First-principles data

ωB97M(2) with measured sublimation enthalpies run on the reaction MoO2I2(g) + 3 CH3CH2OH(g) → Mo(s) + 3 CH3CHO(g) + 2 H2O(g) + 2 HI(g) (remark: the same calculation in ωB97M-V missed its lab check) finished: ΔrH(298 K) = 2.22 eV
ωB97M-V with measured sublimation enthalpies run on reaction Ir(EtCp)(cod)(g) + 39/2 H2(g) → Ir(s) + 15 CH4(g), cod: 1,5-cyclooctadiene (remark: this method missed its lab check) finished: ΔrH(298 K) = -13.89 eV